Computed values

Task: estimate the DFT (r2SCAN) result for lithium metasilicate (Li₂SiO₃) (Cmc2₁).
Answer: ⁷Li nuclear quadrupole resonance frequency 0.092 MHz and quadrupole coupling constant CQ of ⁷Li 0.176 MHz

Task: estimate the DFT (r2SCAN) result for Li₂CeMoN₄ (I4̄2m).
Answer: ⁷Li nuclear quadrupole resonance frequency 0.119 MHz and quadrupole coupling constant CQ of ⁷Li 0.237 MHz

Task: estimate the DFT (r2SCAN) result for Li₄SrN₂ (I4₁/amd).
Answer: ⁷Li nuclear quadrupole resonance frequency 0.367 MHz and quadrupole coupling constant CQ of ⁷Li 0.735 MHz

Q: What does DFT (r2SCAN) give for CsLi3F4 (P-62c)?
A: The ⁷Li nuclear quadrupole resonance frequency is 0.214 MHz and the quadrupole coupling constant CQ of ⁷Li is 0.429 MHz.

Task: estimate the DFT (r2SCAN) result for Li5AuN2 (C2/m).
Answer: ⁷Li nuclear quadrupole resonance frequency 0.292 MHz and quadrupole coupling constant CQ of ⁷Li 0.583 MHz

Q: What does DFT (r2SCAN) give for Li2ThMoN4 (I-42m)?
A: The ⁷Li nuclear quadrupole resonance frequency is 0.138 MHz and the quadrupole coupling constant CQ of ⁷Li is 0.277 MHz.

Task: estimate the DFT (r2SCAN) result for LiCa₄N₂F₃ (C2/m).
Answer: ⁷Li nuclear quadrupole resonance frequency 0.364 MHz and quadrupole coupling constant CQ of ⁷Li 0.729 MHz